Simulation summary

clean Si(100)-p(2×2) with buckled dimers, band of the rock of CH3 bonded to N (mixed with the bend of CH bonded to two C and Hf; antisymmetric N-C stretch of CH3 bonded to N; the 2nd highest in wavenumber of 3 such; 8 modes per cell) at the reacting site after the step HfCp(NMe2)3 → Hf(C5H5)(NMe2)2* + NMe2*, 1.2 nm² cell by PBEsol (remark: not checked against measurements; the product may have lower forms) => infrared intensity (per cell, field normal to the surface) 2.9 km/mol
amorphous SiO2 with 4.1 OH per nm², band of the bend of OH bonded to Si (mixed with the antisymmetric Si-O stretch of O bonded to two Si; the higher in wavenumber of 2 such; one mode per cell) at the reacting site before the step O-H* + O-SiH3* → (O)2SiH2* + H2 (earlier: SiH3(NiPr2) binds at O-H and loses NiPr2 as HNiPr2), 1.5 nm² cell by r²SCAN+rVV10 (remark: not checked against measurements; one small patch, and a learned potential made the glass) => infrared intensity (per cell, field normal to the surface) 78 km/mol
(0001) surface of β-Si$_{3}$N$_{4}$ bearing 6.0 NH$_{2}$ and 6.0 NH per square nanometer, band of the C-H stretch of CH bonded to two C and Ru (4 modes per cell) at the reacting site after the step N-H* + Ru(EtCp)(dmpd) → N-Ru(EtCp)* + Hdmpd (dmpd = 2,4-dimethylpentadienyl), 1.5 nm² cell by r²SCAN+rVV10 (remark: not checked against measurements; the product may have lower forms) => infrared intensity (per cell, field normal to the surface) 2.8 km/mol
hydroxylated α-Al2O3(0001), with 15.3 bridging OH per nm², band of the O-H stretch of weakly hydrogen-bonded OH bonded to two Al (the higher in wavenumber of 2 such; 2 modes per cell) at the reacting site after the step Ru(chd)(CO)3 → Ru(chd)(CO)2* + CO (chd = 1,3-cyclohexadiene), 1.4 nm² cell by rev-vdW-DF2 (remark: not checked against measurements; the product may have lower forms) => infrared intensity (per cell, field normal to the surface) 54 km/mol